DFT results

formula & space group & case & theory & remark & substitution energy [eV] \\
\hline
Mo3WS4Te4 & P3m1, #156 & substitutional Cl impurity at the S site (Cl_S) (site 3 of 4), site fraction 1/16 & DFT (r2SCAN) & doubtful: it includes the strain energy of another functional's geometry & 0.74 \\
ZrCaO3 & P3m1, #156 & substitutional Hf impurity at the Zr site (Hf_Zr), (0001) biaxial strain ε∥ = +2% (ordered-cell indexing), 1 of 6 sublattice sites & SevenNet-0 (machine-learned potential) & - & -0.56 \\